the study of doping limits (r2SCAN, against HSE06's band edges) run on Hf2N2S (P-3m1) finished: n-type doping limit below the conduction-band bottom = -0.93 eV, p-type doping limit above the valence-band top = 0.06 eV, lower doping limit = -0.93 eV
r2SCAN+rVV10 run on Ti2ReOs (Fm-3m), (331) surface finished: work function = 4.42 eV
r2SCAN+rVV10 run on Ag2GeTe2Se (Cmc21) finished: bulk modulus = 48 GPa
r2SCAN0 run on elpasolite Cs₂NaInF₆ finished: computed band gap = 9.29 eV
r²SCAN run on eta-MgZn2 (P63/mmc) finished: formation energy = -0.17 eV/atom; vs experiment: formation enthalpy = -32.7 kJ/mol (MgZn2 type (C14), 298 K)
r²SCAN run on cubic cadmium indium sulfide, (100) face finished: surface energy = 0.55 J/m2
r²SCAN run on rock-salt cadmium(II) oxide, interstitial Mn atom (Mnᵢ) finished: binding energy of one added Mn atom = -1.83 eV, volume that one added Mn atom takes up = 27.2 Å³, change of the cell's net moment with one Mn atom added = 5.03 μB
r²SCAN run on rhombohedral HoSc₂Fe₉ (R3̄m), (112̄6) face finished: work function = 3.78 eV
r²SCAN run on orthorhombic calcium orthostannate (Pbam), interstitial Mg atom (Mgᵢ) finished: voltage for one added Mg atom = -0.49 V, volume that one added Mg atom takes up = 14.8 Å³, change of the cell's net moment with one Mg atom added = 0.00 μB
r²SCAN run on LiMgAg3 (P21/m) finished: volume = 17.1 Å³/atom
r2SCAN+U run on high-pressure clinoenstatite (magnesium metasilicate) finished: energy above competing phases = 9 meV/atom
r²SCAN run on orthorhombic NbIrB₃ (Cmcm), neutral missing Nb atom (VNb), Nb-rich finished: formation energy = 1.61 eV
r²SCAN run on cubic PbCd₆O₈ (Fm3̄m) finished: electronic permittivity by r2SCAN = 5.19
HSE run on tetradymite-type Bi₂Te₂Se finished: computed least direct gap = 0.72 eV; vs experiment: band gap = 0.3 eV (n-type)
r²SCAN run on tetragonal TiPt₆Ga (P4/mmm) finished: formation energy = -0.73 eV/atom
r²SCAN run on Heusler Ni₂MnSn (Fm3̄m) finished: net magnetic moment = 1.11 μB/atom; vs experiment: saturation moment per atom = 1.05 μB (L21, spontaneous magnetisation at 4.2 or 5 K)